Crystal, Symmetry, Case, Method, Remark, Result
TaAl3, I4/mmm, "D022 structure, under a constant hydrostatic pressure of 4 GPa, in tension along [100], other stresses relaxed, stress and strain counted from the hydrostatic state", r2SCAN meta-GGA, past the first instability in r2SCAN, [010] lateral strain at a longitudinal tensile strain of 13.8% -5.6 %; [010] lateral strain at a longitudinal tensile strain of 14.6% -6.2 %; [010] lateral strain at a longitudinal tensile strain of 15% -6.7 %; [010] lateral strain at a longitudinal tensile strain of 15.6% -7.4 %; [010] lateral strain at a longitudinal tensile strain of 16.2% -9.7 %; [010] lateral strain at a longitudinal tensile strain of 17.5% -19.2 %
SiF2* on Pt(111), -, -, rev-vdW-DF2, -, "change in zero-point energy upon adsorption 0.07 eV; sum of net atomic Bader charges over the adsorbate 0.92 e; ΔWF on adsorption, 1.29 nm² per adsorbate 0.21 eV; ω_max of the adsorbate (harmonic) 867 cm⁻¹"
gas-phase abstraction W((CH3)3CN)2(N(CH3)2)2 + H → W(CH3C(CH2)(CH3)N)((CH3)3CN)(N(CH3)2)2 + H2, -, -, PBE0-D3(BJ)//ωB97X-D3(BJ), the same calculation in ωB97M-V missed its lab check on transition metals' reaction enthalpies, ΔH of reaction at 298 K -0.3 kJ mol⁻¹
4H-SiC(0001) with a monolayer of H (one on each outermost Si atom), -, "etch step (*C)3Si• + SF4(g) → (*C)3SiF + SF3(g) (the dangling bond taking F from SF4), periodic slab with a lateral area of 0.98 nm²", r²SCAN+rVV10, not checked against measurements; on the hexagonally stacked one of this polytype's two terraces, adsorption energy ΔE_ads of the unreacted species (more negative = more strongly bound) -0.35 eV; ΔE (separated reactants → adsorbed products) -2.80 eV
amorphous phase of InGaZnO4 (3 K/ps quench), -, "In atom (neighbours O at 2.11, 2.13, 2.17, 2.20, 2.28 and 2.44 Å; nearest metal Zn at 3.05 Å; 2.27 Å from the defect) at an O vacancy (charge +2; the missing O was bonded to 2 In and 2 Zn; nearest metals Zn at 2.1 Å, In at 2.2 Å, In at 2.3 Å, Zn at 2.5 Å and Ga at 2.7 Å)", HSE06 on r²SCAN geometries, "such values missed their lab check, which had only other elements; a learned potential made the glass; includes a lasting rearrangement of the glass; the sign means little, as η is near 1", C_Q (e²qQ/h) of ¹¹⁵In 142 MHz; quadrupolar asymmetry parameter η_Q 0.94
wurtzite AlN, P63mc, "Sc on Al's site next to Ti on Al's site, charge 0, spin 1/2, about Cs symmetry, nucleus: Al with 4 N at 1.87 to 1.89 Å, 3.23 Å from the atom with the most spin, mean of 2 alike", HSE06 hybrid DFT, -, ²⁷Al C_Q -2.17 MHz; electric field gradient asymmetry parameter 0.75; net unpaired spin inside the atomic Voronoi polyhedron 0.003 electrons; p-projected spin magnetization within the atom's PAW sphere 0.001 electrons
perovskite SrTiO3 with 1 Sr replaced by Nd and 1 Ti by Al in a supercell of 8 formula units, -, "single SQS, zero stress, space group P1, pseudocubic axes with a ≤ b ≤ c", DFT (PBEsol), the same calculation in PBEsol on the r2SCAN+rVV10 structure missed its lab check, optical relative permittivity parallel to a 5.91; b-axis optical permittivity 5.94; ε_∞ along c 5.94
isolated S atom adsorbed on the basal plane of single-layer 1T-ZrS2, -, -, transition-state theory on PBEsol with r²SCAN+rVV10's prefactor, the same calculation in r2SCAN+rVV10 missed its lab check on barriers, "rate constant k_hop(25 °C) per path, easiest direction 47000 s⁻¹; rate constant k_hop(100 °C) per path, easiest direction 2.2e+06 s⁻¹; rate constant k_hop(250 °C) per path, easiest direction 1.8e+08 s⁻¹; rate constant k_hop(400 °C) per path, easiest direction 2.1e+09 s⁻¹"
bare Ir(111) surface, -, "ordered monolayer of the carboxylic acid C7H5F9O2 (R-COOH → RCOO* + ½ H2, R = 1H,1H,2H,2H-perfluorohexyl), Γ = 2.24 molecules nm⁻², 1/cell", rev-vdW-DF2, this kind of calculation missed its lab check; such changes were mostly too negative, work function shift relative to the uncoated surface -1.09 eV
MoO2Cl2 on the bare IrO2(110) surface, -, "coverage 0.83 per nm², reacted: split into MoO2Cl (on Ir and O) and Cl (on Ir), 1 Mo-Cl bond opened", rev-vdW-DF2, the same calculation in r2SCAN+rVV10 missed its lab check; the thin slab distorts; other products may be lower, E_ads for reactive adsorption from the gas phase (negative if exothermic) -3.42 eV
"NH2/NH-terminated β-Si3N4(10-10) (4.5 NH2/nm², 4.5 NH/nm²)", -, "etch step (*N)3SiF + HF(g) → (*N)2SiF2 + *NH (HF breaking the Si-N back bond), periodic slab with a lateral area of 1.32 nm²", transition-state theory on r²SCAN+rVV10, this method missed its lab check on barriers; a higher saddle may lie on the way, log10 of the forward rate per vacant site (s⁻¹) from the gas at a reactant partial pressure of 1 Torr and 250 °C -6.3; log10 of the forward rate per vacant site (s⁻¹) from the gas at a reactant partial pressure of 1 Torr and 600 °C -2.8; decadic logarithm of the barrier-crossing rate constant in s⁻¹ from the adsorbed state at 25 °C -18.7; decadic logarithm of the barrier-crossing rate constant in s⁻¹ from the adsorbed state at 250 °C -5.3; decadic logarithm of the barrier-crossing rate constant in s⁻¹ from the adsorbed state at 600 °C 1.8
pristine (110) face of NiAl, -, "ordered monolayer of the thiol C11H24S (R-SH → RS* + ½ H2, R = undecyl), Γ = 4.33 molecules nm⁻², 1/cell", optB88-vdW on rev-vdW-DF2 geometries, not checked against measurements, "ΔE_rxn per molecule (vs uncoated surface + gas, negative if favourable) -2.35 eV"
a-InGaZnO (In:Ga:Zn = 1:4:1), -, "O atom (of a hydroxyl; neighbours Zn at 2.01 Å (which has 4 O), In at 2.27 Å (5 O), In at 2.62 Å (7 O); H at 0.970 Å; 0.97 Å from the defect) at interstitial H (charge +1; as a hydroxyl; nearest metals Zn at 2.4 Å, In at 2.7 Å, In at 2.8 Å, Zn at 2.9 Å and Ga at 3.2 Å)", LAK ΔSCF on r²SCAN geometries, "a learned potential made the glass; without the cell's charged background, about 0.2 eV higher per unit of positive charge", ΔBE(O 1s) relative to the O mean in the defect-free film 1.98 eV
extra Tl atom in porous organosilicate glass (SiCOH) with two methyl groups to three Si, -, Fermi level at the middle of the band gap, r²SCAN+rVV10 on r²SCAN geometries, not checked against measurements; the glass is a bond-switching model, ground-state charge state 1 e
m-hafnium oxide, -, "magnesium–silicon complex (MgHf–SiHf), charge -1, spin 1/2, about C1 symmetry, nucleus: Hf with 7 O at 2.00 to 2.26 Å, 2.2 Å from the atom with the most spin", r²SCAN on HSE06 geometries, this charge is never the stable one; the isotropic part lacks core polarization, ¹⁷⁷Hf Fermi contact hyperfine interaction -19.2 MHz; axial part (A∥ − A_iso)/2 of the ¹⁷⁷Hf hyperfine tensor -0.63 MHz
a-In-Zn-O (cation ratio In:Zn = 1:1), -, metal with a share of the trapped electrons at interstitial H (charge -1; with two electrons trapped on metals), r2SCAN meta-GGA, "such values missed their lab check, which had only other elements; a learned potential made the glass; most sites may ionize in a larger cell; some sites aren't minima in HSE06; most sites include a lasting rearrangement of the glass; most sites are probably less stable than at charge +1", "average absolute ¹¹⁵In quadrupole coupling constant C_Q over 38 sites occupied by In 260 MHz; lower end of the range of ¹¹⁵In C_Q magnitudes at 38 indium sites 98 MHz; ¹¹⁵In C_Q magnitude (max. of 38 In sites) 425 MHz; SD (1σ) of abs(C_Q) for ¹¹⁵In over 38 In sites 83 MHz; ¹¹⁵In NMR quadrupolar coupling magnitude abs(C_Q), averaged over the 12 sites with 3 In–O bonds each 302 MHz; ¹¹⁵In NMR quadrupolar coupling magnitude abs(C_Q), averaged over the 19 sites with 4 In–O bonds each 243 MHz"
Zr on Si's site near the interface of orthorhombic Hf0.5Zr0.5O2(100) on amorphous SiO2, -, "1.1 Å into the amorphous SiO2 from interface 1, at a site bonded to 4 O", r2SCAN meta-GGA, one site in one model; a metastable level in HSE06; the same calculation in HSE06 missed its lab check, trap level E_t(+1/0) referenced to E_V of orthorhombic Hf0.5Zr0.5O2 0.13 eV
RuTi, Pm-3m, "interstitial N, under 1 bar each of NH3 and H2, if no compound forms", r2SCAN meta-GGA, not checked against measurements, log10 of the nitrogen solubility (atoms per host atom) at 100 °C -4.7; log10 of the nitrogen solubility (atoms per host atom) at 400 °C -2.0
Pt(CH3)Cl(CO)2 + Al(CH3)3 → Pt(CH3)2(CO)2 + Al(CH3)2Cl (gas-phase ligand exchange), -, -, ωB97M-V//ωB97X-D3(BJ), not checked against measurements, ΔH of reaction at 298 K -73.0 kJ mol⁻¹; reaction Gibbs energy Δ_rG at 100 °C and 1 bar -74.3 kJ mol⁻¹; reaction Gibbs energy Δ_rG at 200 °C and 1 bar -74.8 kJ mol⁻¹; reaction Gibbs energy Δ_rG at 300 °C and 1 bar -75.4 kJ mol⁻¹; reaction Gibbs energy Δ_rG at 400 °C and 1 bar -75.9 kJ mol⁻¹
reaction Ru(tmm)(CO)3(g) + 6 AlH3(N(CH3)3)(g) → RuAl6(s) + 6 N(CH3)3(g) + 4/3 CH3CHCH2(g) + 3 CO(g) + 8 H2(g), -, tmm: trimethylenemethane, ωB97M(2) with measured sublimation enthalpies and rev-vdW-DF2's formation energy of the solid, the same calculation in ωB97M-V missed its lab check, heat of reaction at 298 K (ΔH) 0.09 eV
silicon, -, "germanium–zinc complex (GeSi–ZnSi), N↑ − N↓ equivalent to 1 μB at q = -1 and 0 μB at q = -2", HSE06 hybrid DFT, such energies were too low in their lab check, "vertical optical emission energy, conduction band to defect, charge -1 before capture 0.27 eV; E_abs for electron photoemission to the conduction band from q = -2 (vertical) 0.60 eV; vertical emission energy for radiative hole capture at charge state -2 0.54 eV; vertical excitation energy from the VBM to the defect level, initial charge state -1 0.87 eV"
borophosphosilicate glass with three B and two P to 14 Si (modelled as Si28B6P4O75), -, "reaction P=O + HCl → P(Cl)-OH of one molecule with one P=O bond, at one 1.45 Å bond picked as typical, with the attacked P bonded to O at 1.45, O at 1.56, O at 1.56 and O at 1.58 Å, and the double bond's O to 1 P, with the molecule beside it, before it reacts", r²SCAN+rVV10, the glass is a bond-switching model, attacked P···double-bond O distance 1.45 angstrom; P···Cl separation of the attacked centre and the guest molecule's Cl 5.92 angstrom; distance between the Cl of the molecule and the transferred H 1.30 angstrom; distance from the double bond's O to the transferred H 5.59 angstrom
monoclinic zirconia, -, "nickel on the zirconium site (NiZr), charge +2, spin 1, about C1 symmetry, nucleus: O with 3 Zr at 2.06 to 2.14 Å, 4.73 Å from the atom with the most spin", HSE06 hybrid DFT, "a lower, rearranged state exists", p-projected spin magnetization within the atom's PAW sphere 0.057 electrons
vapour-phase ligand metathesis SiH2I2 + Si(CH3)3(N(CH3)2) → SiH2IN(CH3)2 + SiI(CH3)3, -, -, transition-state theory with Eckart tunneling on r²SCAN-D4//ωB97X-D3(BJ), not checked against measurements, log10 of the high-pressure-limit rate constant (cm³ molecule⁻¹ s⁻¹) at 100 °C -31.0; log10 of the high-pressure-limit rate constant (cm³ molecule⁻¹ s⁻¹) at 200 °C -28.1; log10 of the high-pressure-limit rate constant (cm³ molecule⁻¹ s⁻¹) at 300 °C -26.1; log10 of the high-pressure-limit rate constant (cm³ molecule⁻¹ s⁻¹) at 400 °C -24.7